Computed values

monoclinic Se4 V1 Zr1 [No. 7], neutral interstitial vanadium, 24 atoms per supercell, pure elements as reference by AM05 (remark: doubtful: it includes the strain energy of another functional's geometry) => formation energy -0.40 eV
In1 S1, 2D sheet by PBEsol => electron affinity 4.48 eV